BaAuGe3 (I4mm) by r²SCAN => crystal density 8.069 g/cm3, average nearest-neighbor distance 2.794 angstrom, a 4.689 angstrom, length of lattice vector c 10.34 angstrom, mean Au-site bond distance (CN = 5) 2.628 angstrom
Mg2AuAg (#123) by r²SCAN => crystal density 8.296 g/cm3, average nearest-neighbor distance 2.844 angstrom, a 4.581 angstrom, length of lattice vector c 3.371 angstrom, shortest interatomic distance involving Au 2.844 angstrom
Y2AgAu (#225) by GGA-PBEsol => crystal density 8.868 g/cm3, average nearest-neighbor distance 3.085 angstrom, a 7.124 angstrom, average nearest-neighbor distance around Ag (CN = 8) 3.085 angstrom, average nearest-neighbor distance around Au (CN = 8) 3.085 angstrom
In2AlGaTe4 (#8) by HSE => crystal density 5.365 g/cm3, average nearest-neighbor distance 2.768 angstrom, a 6.901 angstrom, unit-cell edge length b 12.61 angstrom, length of lattice vector c 6.862 angstrom, conventional unit cell angle β 119.9 degrees